* tetragonal hafnium silicate (HfSiO4) [I4_1/amd]: r2SCANh calculated smallest direct gap 7.361 eV
* rhombohedral HfCuO3 [R3c]: mBEEF net magnetic moment 0.2 μB per atom
* tetragonal Ti8Si5C [I-4]: r²SCAN density of states within about 0.4 eV of the Fermi level 0.629 states/eV per atom
* In3AlAs2Sb2 [P3m1], -2% uniaxial strain along [0001]: PET-OMAD-S (machine-learned potential) lowest optical phonon at the zone centre (negative if imaginary) 25.68 cm⁻¹
* Li2HfZnIn2 [I4mm]: OFR2 density of states within about 0.4 eV of the Fermi level 0.358 states/eV per atom
* Ti3Pt3Ge2C [I-4m2]: GGA-PBEsol formation energy -0.4 eV per atom
* B19 WIr [Pmma], -0.75% biaxial strain in the (100) plane: r²SCAN lowest optical phonon at the zone centre (negative if imaginary) 90.29 cm⁻¹
* tetragonal Ni2CoIrSi2 [P4mm], on the lattice of IrPdNi2Si2: LDA density of states within about 0.2 eV of the Fermi level 1.027 states/eV per atom, spin polarisation near the Fermi level -45.09 %, largest spin moment on one atom 0.605 μB
* monoclinic CdCaBa2C4O12 [Pm]: r²SCAN density 4.204 g/cm³, mean distance to the nearest neighbour 1.529 Å, lattice constant a 6.577 Å, lattice constant b 5.212 Å, lattice constant c 8.021 Å, β of the conventional cell 106.6 °
* cubic Sc4PN3 [Pm-3m]: HISS (remark: doubtful: the gap is so narrow that the bands may be inverted) mean electron effective mass 0.11 electron masses
* orthorhombic Rh5Ta3 [Cmmm], -0.8% biaxial strain in the (001) plane: GGA-PBEsol density of states within about 0.2 eV of the Fermi level 0.833 states/eV per atom, energy relative to the unstrained cell 1.750 meV/atom, mean in-plane stress, positive in tension -2.455 GPa
* orthorhombic Ru5CoWTa [Immm]: OFR2 volume 14 Å³ per atom